Sn6Ru4Y [I-42m], r2SCAN-optimized geometry; DFT-r2SCAN; ρ₀λ product along a (constant mean free path approximation): 42.8 ×10⁻¹⁶ Ω m²; (ρ₀λ)_c, constant mean free path: 34.0 ×10⁻¹⁶ Ω m²; product of bulk resistivity and electron mean free path ρ0λ (constant λ, conductivity averaged over directions): 39.4 ×10⁻¹⁶ Ω m²
SrAs3 [C2/m], r2SCAN structure, axes c < b < a; DFT-PBEsol (remark: without dispersion, so weakly bound layers or chains may lie too far apart); product of bulk resistivity and electron mean free path ρ0λ (constant λ, conductivity averaged over directions): 124 ×10⁻¹⁶ Ω m²
RuB2 [Pmmn], r²SCAN geometry, a < c < b setting; r2SCAN+SOC; ρ₀λ product along a (constant mean free path approximation): 26.9 ×10⁻¹⁶ Ω m²; product of bulk resistivity and electron mean free path for current along b, with constant mean free path: 13.8 ×10⁻¹⁶ Ω m²; (ρ₀λ)_c, constant mean free path: 24.1 ×10⁻¹⁶ Ω m²; product of bulk resistivity and electron mean free path ρ0λ (constant λ, conductivity averaged over directions): 19.8 ×10⁻¹⁶ Ω m²
Ga3Ni2 [P-3m1], r2SCAN-optimized geometry; DFT-PBEsol; ρ₀λ product along a (constant mean free path approximation): 11.3 ×10⁻¹⁶ Ω m²; (ρ₀λ)_c, constant mean free path: 17.8 ×10⁻¹⁶ Ω m²; product of bulk resistivity and electron mean free path ρ0λ (constant λ, conductivity averaged over directions): 12.9 ×10⁻¹⁶ Ω m²
GaRhLi2 [F-43m]; TASK (remark: not checked against measurements); ρλ at constant λ: 9.67 ×10⁻¹⁶ Ω m²
Sc2Pt3Si2 [Pbam], r2SCAN structure, axes c < a < b; r2SCAN+SOC; ρ₀λ product along a (constant mean free path approximation): 125 ×10⁻¹⁶ Ω m²; product of bulk resistivity and electron mean free path for current along b, with constant mean free path: 50.5 ×10⁻¹⁶ Ω m²; (ρ₀λ)_c, constant mean free path: 35.2 ×10⁻¹⁶ Ω m²; product of bulk resistivity and electron mean free path ρ0λ (constant λ, conductivity averaged over directions): 53.4 ×10⁻¹⁶ Ω m²
ReBiO4 [Cmcm], r²SCAN geometry, a < c < b setting; LAK; ρ₀λ product along a (constant mean free path approximation): 13.7 ×10⁻¹⁶ Ω m²; product of bulk resistivity and electron mean free path for current along b, with constant mean free path: 813 ×10⁻¹⁶ Ω m²; (ρ₀λ)_c, constant mean free path: 19.0 ×10⁻¹⁶ Ω m²; product of bulk resistivity and electron mean free path ρ0λ (constant λ, conductivity averaged over directions): 23.7 ×10⁻¹⁶ Ω m²
3C-Ag; RPBE (remark: not checked against measurements); ρλ at constant λ: 8.91 ×10⁻¹⁶ Ω m²